Calculated properties

At the r2SCAN+rVV10 level, a (1 1 -1)-oriented S<sub>2</sub>Sc<sub>5</sub> surface (C2/c, monoclinic) shows an electron work function of 3.23 eV.

At the r²SCAN level, a (1 1 0)-oriented NTa<sub>2</sub>Zr surface (P4/nmm, tetragonal) shows an electron work function of 3.99 eV.

At the r²SCAN level, a (10-10)-oriented AlFe<sub>3</sub>Si<sub>2</sub> surface (P-3m1, trigonal) (no spin) shows an electron work function of 4.67 eV.

At the r²SCAN level, a (11-21)-oriented Al<sub>3</sub>GdPd<sub>2</sub> surface (P6/mmm, hexagonal) shows an electron work function of 4.17 eV.

According to r²SCAN, a (0 0 1)-oriented Mg<sub>2</sub>PdSc<sub>2</sub> surface (I4/mmm, tetragonal) has an electron work function of 3.04 eV.

At the PBEsol level, a (2 0 1)-oriented B20 nickel monosilicide surface (no spin) shows an electron work function of 4.77 eV. Experiment gives NiSi (Pnma) a work function of 4.84 eV.

According to r²SCAN, a (1 0 0)-oriented BMoW surface (Fmmm, orthorhombic) has an electron work function of 5.01 eV.

According to r²SCAN, a (1 0 -1)-oriented O<sub>4</sub>PtSn surface (P2/m, monoclinic) has an electron work function of 6.25 eV.

According to r2SCAN+rVV10, a (1 0 0)-oriented rock-salt holmium monotelluride surface (Fm-3m, cubic) has an electron work function of 3.28 eV.

At the r²SCAN level, the (211) surface of Th2Ge (I4/mcm) shows an electron work function of 3.44 eV.

At the r2SCAN+rVV10 level, a (1 1 0)-oriented NiTi<sub>3</sub>Zn<sub>2</sub> surface (P4mm, tetragonal) (no spin) shows an electron work function of 4.58 eV.

According to r2SCAN+rVV10, the (061) surface of PaMnSi2 (Cmcm) has an electron work function of 3.87 eV.

According to r²SCAN, a (3 1 0)-oriented Ge<sub>2</sub>Ho<sub>2</sub>Mg surface (P4/mbm, tetragonal) has an electron work function of 3.68 eV.

At the r2SCAN+rVV10 level, a (2 1 1)-oriented A15 IrNb<sub>3</sub> surface shows an electron work function of 4.10 eV.

At the r²SCAN level, a (1 5 0)-oriented Nb<sub>3</sub>Si surface (I-4, tetragonal) shows an electron work function of 3.89 eV.

At the r²SCAN level, a (10-11)-oriented Au<sub>4</sub>La<sub>3</sub> surface (R-3, rhombohedral) shows an electron work function of 2.95 eV.

At the r2SCAN+rVV10 level, a (10-13)-oriented Al<sub>2</sub>Ge<sub>2</sub>La surface (P-3m1, trigonal) shows an electron work function of 4.08 eV.

According to r²SCAN, a (10-17)-oriented La<sub>2</sub>N surface (R-3m, rhombohedral) has an electron work function of 2.60 eV.

At the r²SCAN level, a (2 0 1)-oriented Ni<sub>2</sub>Sn<sub>2</sub>Th surface (P4/nmm, tetragonal) (no spin) shows an electron work function of 3.87 eV.

According to r2SCAN+rVV10, a (1 0 -1)-oriented Rh<sub>7</sub>Te<sub>10</sub> surface (P-1, triclinic) has an electron work function of 4.83 eV.

According to r2SCAN+rVV10, a (2 0 1)-oriented GeMgRu surface (Pnma, orthorhombic) has an electron work function of 4.17 eV.

At the r²SCAN level, a (11-20)-oriented BaGa<sub>4</sub>Pd<sub>6</sub> surface (P-6m2, hexagonal) shows an electron work function of 3.90 eV.

According to r²SCAN, a (10-12)-oriented Co<sub>3</sub>GaNb<sub>2</sub> surface (P6<sub>3</sub>/mmc, hexagonal) has an electron work function of 3.95 eV.

At the r²SCAN level, a (1 1 0)-oriented Ag<sub>2</sub>CdMg surface (Fm-3m, cubic) shows an electron work function of 4.28 eV.

According to r²SCAN, a (1 3 0)-oriented Cd<sub>3</sub>LiPd surface (Cmcm, orthorhombic) has an electron work function of 3.57 eV.

At the r2SCAN+rVV10 level, a (1 0 -1)-oriented AgSe<sub>3</sub>Sn<sub>2</sub> surface (C2/m, monoclinic) shows an electron work function of 4.57 eV.

At the r²SCAN level, a (01-13)-oriented CaGa<sub>2</sub>H<sub>2</sub> surface (P-3m1, trigonal) shows an electron work function of 3.73 eV.

At the r²SCAN level, a (0 0 1)-oriented InMgSc<sub>3</sub> surface (Cmcm, orthorhombic) shows an electron work function of 3.64 eV.

At the PBEsol level, a (2 1 -1)-oriented Hf<sub>11</sub>N<sub>12</sub> surface (P-1, triclinic) shows an electron work function of 2.39 eV.

At the r²SCAN level, a (1 0 1)-oriented In<sub>2</sub>Mg<sub>4</sub>N surface (I4<sub>1</sub>/amd, tetragonal) shows an electron work function of 3.41 eV.

At the r²SCAN level, a (3 1 0)-oriented Ag<sub>4</sub>Se<sub>5</sub>Te surface (I4/m, tetragonal) shows an electron work function of 5.23 eV.

According to r²SCAN, a (1 1 1)-oriented Be<sub>5</sub>Co<sub>3</sub> surface (Cmmm, orthorhombic) (no spin) has an electron work function of 4.86 eV.